HSE06 predicts that Ru incorporated on the Si sublattice in 4H-SiC (space group P6_3mc) (4H polytype, charge +1, spin 1/2, on the hexagonal site of Si, about C1 symmetry, nucleus: Si with 4 C at 1.88 to 1.91 Å, 3.1 Å from the atom with the most spin) (remark: sensitive to the k-mesh; the isotropic part lacks core polarization) has an isotropic HFCC of ²⁹Si of -28.3 MHz and an A_dip(²⁹Si) (A∥ = A_iso + 2A_dip) of -4.21 MHz.